{"formula": "tetragonal Au2 Cl6 Zr1", "sg": "I4/m, no. 87", "xc": "r2SCAN+rVV10", "calculated bandgap [eV]": 2.13}
{"formula": "tetragonal Cd1 Na2 O2", "sg": "I4/mmm, no. 139", "xc": "r2SCAN+rVV10", "cell volume per atom [Å^3/atom]": 14.9}
{"formula": "GaN with 25% AlN, doped with 10^16 cm⁻³ Mg, grown at 1050 °C with anion share 1 and 10^0 bar of hydrogen, annealed at 950 °C", "xc": "VASP (PBEsol with hybrid band edges)", "remark": "hydrogen from H2 or its compound with the anion, whichever gives it the lower chemical potential", "acceptor energy level [eV]": 0.702}
{"formula": "MoPt2-type VPt2(001) surface", "xc": "GGA-PBE", "γ_surf [J m⁻²]": 2.22}